First-principles data

Compound; Symmetry; Theory; Magnetic moment [μB/atom]
rhombohedral FeCuLa2O6; R-3; r²SCAN+U; 0.70
rhombohedral Hg3AuAs2Cl; R-3m; r²SCAN+rVV10; 0.00
MnPd3; P63/mmc; r²SCAN; 1.26
Li2TiO3; Imm2; r²SCAN; 0.00
tetragonal Ni2La2I; I4/mmm; r²SCAN; 0.00
monoclinic AgTeO3; P2_1/m; HSE; 0.00
tetragonal WNCl3; P4_2nm; r²SCAN+U+rVV10; 0.00
rhombohedral MnGeTe3; R-3; GGA-PBE; 0.68
monoclinic P2S8; Cc; r²SCAN+D4; 0.00
triclinic AlBSO6; P1; HSE; 0.00
tetragonal CoEuGe3; I4mm; GGA-PBE; 0.00
β-Cu3Ti; -; r²SCAN; 0.00